formula, symmetry, system, method, remark, generalised stacking fault energy (GSFE) [mJ/m²]
titanium, P63/mmc, "halfway point of 1/3[1-100] slip on the (0001) plane, in a short simulation cell", RPBE on r2SCAN geometries, not checked against measurements, 351
metallic silver, Fm-3m, "halfway point of 1/6[11-2] slip on the (111) plane, in a short simulation cell", RPBE on r2SCAN geometries, not checked against measurements, 82.6